First-principles data

[rev-vdW-DF2] single S-for-Si substitution 4.4 Å under the mixed Co–Si termination of CoSi(100) (remark: this method missed its lab check on pure metals; the clean slab may be magnetic): ΔE for host + H2S(g) → host with S replacing one Si + H2(g) + Si(s) = 1.82 eV
[LAK on r²SCAN geometries] a-InGaO (In:Ga = 2:1), O atom (bonded to 3 In and 1 Ga; 3.16 Å from the defect) at an O vacancy (charge 0; the missing O was bonded to 2 In and 1 Ga; nearest metals In at 1.5 Å, In at 1.8 Å, Ga at 1.9 Å, Ga at 3.5 Å and In at 3.6 Å) (remark: such values missed their lab check; a learned potential made the glass): C_Q (e²qQ/h) of ¹⁷O = 1.14 MHz
[LAK with a full core hole on r²SCAN geometries] a-InZnO (In:Zn = 1:3), O atom (neighbours Zn at 1.94 Å (which has 4 O), Zn at 1.96 Å (4 O), Zn at 1.99 Å (5 O), Zn at 2.32 Å (5 O)), defect-free, melt-quenched sample 4, broadened by 1 eV, energy scale aligned to the experimental peak of ZnO (remark: not checked against measurements; a learned potential made the glass): O K-edge XAS peak cross-section (1st of 2 peaks) = 1.06 Mb, O K-edge XANES peak height (absolute cross section, 2nd of 2 peaks) = 0.63 Mb
[r2SCAN] amorphous In-Ga-Zn oxide (In:Ga:Zn = 3:1:1), In atom (bonded to 5 O; 3.89 Å from the defect) at interstitial H (charge -1; as H on metal; nearest metals Ga at 1.6 Å, Ga at 2.1 Å, Ga at 3.1 Å, In at 3.2 Å and In at 3.2 Å) (remark: not checked against measurements; a learned potential made the glass; usually not the lowest form at this charge; without the cell's charged background, about 0.2 eV higher per unit of positive charge; with the core hole its sign may differ): initial-state In 1s core-level shift (CLS) from the mean In binding energy in the defect-free film = -0.02 eV, defect-induced initial-state shift in the In 1s binding energy of the same atom = -0.19 eV
[rev-vdW-DF2//r²SCAN+rVV10] bare TiN(100) slab, reaction [C4H9S]* + Ru(PhEt)(Et-chd) → [C4H9S]Ru(PhEt)* + Et-chd (Ru(PhEt)(Et-chd) = (1-ethyl-1,4-cyclohexadiene)(ethylbenzene)ruthenium) at a full inhibitor layer of butanethiol (bound by BuSH → C4H9S* + ½ H2; 5.6 per nm²), 1.78 nm² supercell (remark: not checked against measurements; from a constrained structure, not a true saddle; its electronic state is in doubt; the reference layer relaxed to a lower form): E_TS relative to the separated reactants = 6.44 eV, activation barrier from the adsorbed state = 6.91 eV
[HSE06-D3(BJ)//r²SCAN+rVV10] hydrogen-passivated (2×1) reconstruction of the silicon (001) surface, outside the reaction site, reaction GaCl3(g) → GaCl2* + Cl* (dissociative adsorption; GaCl2 goes to the Ge atom and Cl to the Si atom) at the two atoms of one dimer (bare Si and bare Ge), 2.36 nm² surface cell (remark: not checked against measurements): overall reaction energy, from the separated reactants to the product = -2.77 eV
[r2SCAN] wurtzite AlN in P63mc, W on Al's site, in its lowest form at each charge (remark: not checked against measurements): (+1/+2) defect level above the top of the valence band = 1.76 eV, pressure derivative of the (+2/+1) level position above the valence-band maximum = -2 meV/GPa, pressure coefficient of E_C − ε(+2/+1) = 44 meV/GPa
[r2SCAN] amorphous In-Ga-Zn oxide (In:Ga:Zn = 5:1:3), O atom (bonded to 3 In and 1 Zn; 3.23 Å from the defect) at an O vacancy (charge 0; the missing O was bonded to 4 In; nearest metals In at 1.7 Å, In at 1.9 Å, In at 2.1 Å, In at 2.6 Å and Zn at 3.2 Å) (remark: not checked against measurements; a learned potential made the glass; it may ionize in a larger cell; with the core hole its sign may differ): initial-state O 1s core-level shift (CLS) from the mean O binding energy in the defect-free film = 0.01 eV, defect-induced initial-state shift in the O 1s binding energy of the same atom = -0.15 eV
[transition-state theory on rev-vdW-DF2//r²SCAN+rVV10] clean W(110), reaction [C5H14NSi]* + HfCl4 → Cl* + [C5H14NSi]HfCl3* at a full inhibitor layer of (dimethylamino)trimethylsilane (bound by SiMe3(NMe2) → SiC5H14N* + ½ H2; 2.0 per nm²), 1.48 nm² periodic slab, gas held at 10 Pa (remark: not checked against measurements; from a constrained structure, not a true saddle; the top may be a constrained point on the way into the layer; with estimated vibrations): lg(r_net / s⁻¹) per site, competing pathways excluded, T = 150 °C = -7.0, lg(r_net / s⁻¹) per site, competing pathways excluded, T = 250 °C = -5.8, lg(r_net / s⁻¹) per site, competing pathways excluded, T = 350 °C = -4.9
[r2SCAN] an extra Cu atom in amorphous Zr41Si11N48, relaxed from the largest voids, mean over sites (remark: not checked against measurements; a learned potential made the glass): solution energy relative to bulk Cu = 0.66 eV
[RPBE + Boltzmann transport with electron-phonon scattering] Zr2Cd in I4/mmm, No. 139 (remark: the same calculation in r2SCAN missed its lab check on Hall coefficients for a constant mean free path): ordinary R_H (B ∥ a, B → 0, 295 K) = 7.45 ×10⁻¹⁰ m³/C, 295 K low-field ordinary Hall coefficient (B along c, electrons negative, holes positive) = 0.881 ×10⁻¹⁰ m³/C, direction-averaged ordinary low-field Hall coefficient R_H at 295 K (negative for electrons) = 5.26 ×10⁻¹⁰ m³/C, phonon-limited μ_H at 295 K (from directional averages) = 14 cm²/Vs
[r2SCAN] 4H-SiC in P63mc, As on Si's site next to interstitial O, 4H polytype, charge -1, Cs symmetry, local vibrational mode: the only one, mostly of atoms other than the defect's O, in a phonon gap: squared amplitude of the normalized mass-weighted eigenvector on a Si atom 1.74 Å from the defect O = 0.15, fraction of the mode's kinetic energy on a Si atom 1.73 Å from the defect's O atom (larger fraction of 2 such atoms) = 0.11, lesser of the fractional contributions to the mode kinetic energy from the 2 Si neighbours 1.73 Å away from the O of the defect = 0.11, fraction of the mode's kinetic energy localized on the defect's O atom = 0.07
[r2SCAN] monoclinic hafnium dioxide in P2_1/c, No. 14, substitutional silicon impurity at the hafnium site next to a substitutional tin impurity at the hafnium site, charge +1, C1 symmetry, local vibrational mode: the 2nd highest of 3: mode kinetic energy fraction on O at 1.66 Å from the defect Si atom (higher value of 2 such neighbors) = 0.41, fraction of the mode's kinetic energy localized on the defect's Si atom = 0.29, mode kinetic energy fraction on O at 1.64 Å from the defect's Si = 0.12, mode kinetic energy fraction on O at 1.68 Å from the defect's Si = 0.06, fractional contribution to the mode's kinetic energy from the smaller contributor of 2 oxygen atoms 1.66 Å from the defect's silicon = 0.05
[a collision-limit estimate on PBE0-D3(BJ)] gas-phase reaction V(NtBu)Br3 → V(NtBu)Br2 + Br (remark: not checked against measurements): log10(k∞,max/s⁻¹) at 200 °C = -11.6, log10(k∞,max/s⁻¹) at 300 °C = -6.3, log10(k∞,max/s⁻¹) at 400 °C = -2.7
[r2SCAN] a-InZnO (In:Zn = 5:1), O atom (neighbours Zn at 2.05 Å (which has 4 O), In at 2.09 Å (6 O), In at 2.09 Å (6 O), In at 2.19 Å (6 O)), melt-quench model no. 2, without defects (remark: not checked against measurements; a learned potential made the glass): initial-state O 1s core-level shift (CLS) from the mean O binding energy in the defect-free film = 0.01 eV
[r²SCAN + Landauer transport] the asymmetric 40.5° grain boundary (5 -14 3)/(-5 -13 6) (Σ23) in CsCl-type OsAl (remark: this method missed its lab check on pure metals' clean boundaries; a lower structure may exist; a form of nearly equal energy has another resistance): specific resistance (resistance × area) = 1.44 fΩ m², electron reflection coefficient R (mean), (5 -14 3) side incidence = 65.5 %, electron reflection coefficient R (mean), (-5 -13 6) side incidence = 66.2 %, Landauer conductance per unit area = 0.4565 ×10¹⁵ S/m²
[r2SCAN] beta-Si3N4 in P63/m, N on Si's site, charge -2, C1 symmetry, local vibrational mode: the only one found about its light atoms, mainly a stretch of N-N, in a phonon gap (remark: its lab check passed, but had no case like this; the defect has a further local mode, which wasn't calculated): harmonic wavenumber ν̃ = 805 cm^-1, localised-mode wavenumber in the harmonic approximation for ¹⁵N rather than ¹⁴N on the defect's N site = 796 cm^-1, ω_harm (¹⁴N → ¹⁵N at an N 1.44 Å from the defect N) = 796 cm^-1
[transition-state theory on optB88-vdW//r²SCAN+rVV10] dried a-SiO2 with strained, exposed Si sites and 1.4 free OH/nm², reaction AsH3 → AsH2* + H* (with the H going to the surface's O, opening one of the surface's Si-O bonds), 1.45 nm² periodic slab, gas held at 10 Pa (remark: r2SCAN+rVV10 missed its lab check on sticking probabilities; one patch of a glass that a learned potential made; the slab has a lower form): lg(r_net / s⁻¹) per site, competing pathways excluded, T = 150 °C = -6.4, lg(r_net / s⁻¹) per site, competing pathways excluded, T = 250 °C = -5.0, lg(r_net / s⁻¹) per site, competing pathways excluded, T = 350 °C = -3.9, lg(r_net / s⁻¹) per site, competing pathways excluded, T = 450 °C = -3.5
[RPBE//rev-vdW-DF2] the reaction IrCl(CO)* → Ir(CO)* + Cl* on Al/Ir-terminated IrAl(110): reaction barrier measured from the adsorbed reactant = 0.54 eV
[rev-vdW-DF2] Al(CH3CH(CH2)CH3)3Cl adsorbed on a (100)-oriented, aluminum-terminated RuAl substrate (remark: this method missed its lab check): formation energy taking Al(s), CH4(g), HCl(g) and H2(g) as the reference states = 4.27 eV
[ωB97M-V//ωB97X-D3(BJ)] gas-phase dissociation Ge(CH2tBu)Cl3⁻ → Ge(CH2tBu)Cl2⁻ + Cl (remark: not checked against measurements): dissociation energy at 0 K = 2.33 eV
[r2SCAN] clean Ag(111), recoil ejection of Ag from the surface, kick along the outward normal to the Ag atom, which has 9 Ag-Ag bonds to the surface and is outermost, 0.86 nm² cell at 0 K (remark: this method missed its lab check on differences between elements' cohesive energies): single-point removal energy of neutral Ag with no geometry optimization = 3.47 eV
[PBEsol on r²SCAN+rVV10 geometries] perovskite cell of 4 SrTiO3 units with 3 of its strontium atoms replaced by barium, Pm-symmetry configuration, lowest in energy of those found, stress σ = 0, pseudocubic directions with c ≥ b ≥ a (remark: this method missed its lab check; a lower form of the perovskite cell exists): optical dielectric constant along the a axis = 6.08, high-frequency dielectric constant along b = 6.00, ε^∞_cc = 6.00
[LDA] zb-GaN supercell with Ca substituted at 6.25% of the cation positions and 2.08% of the N positions emptied to compensate, no applied stress, one SQS realization with cell contents Ga45Ca3N47 (remark: not checked against measurements): a lattice parameter = 4.497 Å
[HSE06 on r²SCAN+rVV10 geometries] polar orthorhombic (Pca21) HfO2 with Sn on 3.12% of the cation sites and uncompensated vacancies on 1.56% of the O sites, stress-free, one quasi-random Hf31SnO63 cell, uniform polarization reversal through the tetragonal structure: calculated E_g (at the transition state) = 4.2 eV
[r2SCAN] In-substituted wurtzite AlN (16.7% of all cation sites) with substitution limited to every second c-plane cation layer, σ = 0, Al40In8N48 supercell, monodomain (remark: not checked against measurements): piezoelectric constant e33 = 1.27 C/m², piezoelectric constant e31 = -0.56 C/m², piezoelectric constant e15 = -0.35 C/m², thin-film piezoelectric stress constant e31,f (clamped) = -0.92 C/m²
[r2SCAN] monoclinic ZrO2 in P21/c, Te on O's site, on the O site with 4 Zr neighbours at a mean 2.21 Å, net spin 1 μB at charge +3 and 0 μB at charge +2, in a metastable form at charge +2 (remark: it has rearranged away from the named sites; one charge is never the lowest (negative U); such values missed their lab check): emission FWHM at 0 K for electron capture in charge state +3 = 0.52 eV
[HSE06 on r²SCAN geometries] InGaZnO4 (space group R3m) doped with 1.4×10²¹ cm⁻³ Hf on 11.1% of the Zn sites, Ga/Zn layer-ordered crystal, periodic neutral dopants, pristine r2SCAN cell, no SOC (remark: not checked against measurements): change in energy with doping of the lowest level arising from valence band edge splitting = -0.631 eV, spectral weight w of the lowest-lying state split from the VB edge = 7 %, E_v(doped) − E_v(undoped) for the second-lowest sublevel of the split edge = -0.194 eV, VBM spectral weight (second split component from the bottom) = 56 %
[harmonic transition-state theory on rev-vdW-DF2] loss of one H atom from adsorbed CH3OH to the Ni/Si-terminated NiSi(111) surface, leaving CH3O* and H* (remark: this method missed its lab check on barriers): base-10 logarithm of the forward reaction rate constant in s⁻¹ at 200 °C = 11.5, base-10 logarithm of the forward reaction rate constant in s⁻¹ at 300 °C = 11.8, base-10 logarithm of the forward reaction rate constant in s⁻¹ at 400 °C = 11.9, log10 of the reverse reaction rate per site in s⁻¹ at unit coverages and 300 °C = -0.8, log10 of the reactive uptake coefficient per gas-surface collision at T = 300 °C = 0.0
[LAK on r²SCAN geometries] low-density amorphous InGaZnO4 (5.53 g/cm³), In atom (bonded to 5 O; 3.45 Å from the defect) at interstitial H (charge -1; as H on metal; nearest metals Ga at 1.5 Å, Ga at 2.5 Å, Zn at 2.8 Å, Ga at 3.3 Å and Ga at 3.4 Å) (remark: such values missed their lab check, which had only other elements; a learned potential made the glass; usually not the lowest form at this charge; includes a lasting rearrangement of the glass): C_Q (e²qQ/h) of ¹¹⁵In = 221 MHz
[CCSD(T)//ωB97X-D3(BJ)] dipolar dissociation (DD) channel e⁻ + CF3CHFCHF2 → H⁻ + [CHF2CFCF3]⁺ + e⁻ (gas phase), parent molecule: 1,1,1,2,3,3-hexafluoropropane (remark: not checked against measurements): thermodynamic threshold energy at 0 K = 13.38 eV
[r²SCAN+rVV10//rev-vdW-DF2] SiF4 adsorbed on the Si/Ti-terminated Ti5Si3(0001) surface (remark: the same calculation in rev-vdW-DF2 missed its lab check on binding energies; run without spin, with rev-vdW-DF2's change with spin added; the program warned about an electronic state): harmonic free energy of adsorption at 10 Pa and 200 °C = -0.41 eV, harmonic free energy of adsorption at 10 Pa and 300 °C = -0.16 eV, harmonic free energy of adsorption at 10 Pa and 400 °C = 0.08 eV